[PET-OMAD-S+D3(BJ) (machine-learned potential)] orthorhombic tridymite (SiO2) (C2221), +1.6% uniaxial deformation along [100]: E(ε) − E(0) = 0.570 meV/atom, stress along the uniaxial loading direction (positive for tension) = 0.799 GPa
[DFT (PBEsol)] CuPt-ordered GaP0.5As0.5 (R3m), -0.5% (0001) biaxial strain: E(ε) − E(0) = 0.770 meV/atom, mean biaxial stress (tension positive) = -0.907 GPa
[PET-MAD-S 1.6 (machine-learned potential)] ordered In0.75Al0.25N (P-43m), -1% (001) biaxial strain: E(ε) − E(0) = 1.561 meV/atom, mean biaxial stress (tension positive) = -1.812 GPa
[MACE-MPA-0 (machine-learned potential)] ordered Ga0.5Al1.5PBi (R3m), +1.5% (0001) biaxial strain: E(ε) − E(0) = 3.334 meV/atom, mean biaxial stress (tension positive) = 1.350 GPa
[SevenNet-0 (machine-learned potential)] LaYMo2N6 (Amm2), -2.25% (010) biaxial strain, out-of-plane dimension fixed: E(ε) − E(0) = 11.60 meV/atom, mean biaxial stress (tension positive) = -5.962 GPa
[SevenNet-l3i5+D3(BJ) (machine-learned potential)] pyrite-type GeN2 (Pa-3), +1.5% (001) biaxial strain: E(ε) − E(0) = 6.206 meV/atom, mean biaxial stress (tension positive) = 7.207 GPa
[r2SCAN meta-GGA] BaPb2V6O18 (C2), shear strain of +4.5% between the [001] and [010] directions: E(ε) − E(0) = 2.033 meV/atom, σ_shear = 0.958 GPa
[vdW-DF3-opt2] K2AgSbO4 (I-4), +2% (001) biaxial strain: E(ε) − E(0) = 3.350 meV/atom, mean biaxial stress (tension positive) = 1.631 GPa
[r2SCAN meta-GGA] MgAg2SnTe4 (I-4), -2.4% uniaxial deformation along [100]: E(ε) − E(0) = 1.320 meV/atom, stress along the uniaxial loading direction (positive for tension) = -0.508 GPa
[DFT-LDA] LiZrRhSn (F-43m), -0.75% (001) biaxial strain: E(ε) − E(0) = 1.193 meV/atom, mean biaxial stress (tension positive) = -1.581 GPa
[r2SCAN+D3(BJ)] AtCl3 (Cmc21), shear strain of +1.8% between the [100] and [001] directions: E(ε) − E(0) = 0.131 meV/atom, σ_shear = 0.076 GPa
[GFN1-xTB (tight binding)] B4N2PAs (P3m1), shear strain of +2.25% between the [11-20] and [0001] directions: E(ε) − E(0) = 1.956 meV/atom, σ_shear = 2.968 GPa
[DFT (PBEsol)] BaMn2Sn2 (I4/mmm), shear strain of +0.75% between the [100] and [001] directions (remark: doubtful: a reported test of magnetic order or of stability may not show what is said of it): E(ε) − E(0) = -0.342 meV/atom, σ_shear = -0.321 GPa
[DFT (PBEsol)] Cd4Zn3S6Se (R3m), +1% (0001) biaxial strain: E(ε) − E(0) = 1.505 meV/atom, mean biaxial stress (tension positive) = 1.054 GPa
[r2SCAN meta-GGA] α-NaFeO2-type SrHfN2, -2% (0001) biaxial strain: E(ε) − E(0) = 15.24 meV/atom, mean biaxial stress (tension positive) = -8.665 GPa
[r2SCAN meta-GGA] α-SnS (Pnma), uniaxial [010] strain of -2.25%, laterally clamped: E(ε) − E(0) = 3.273 meV/atom, stress along the uniaxial loading direction (positive for tension) = -1.861 GPa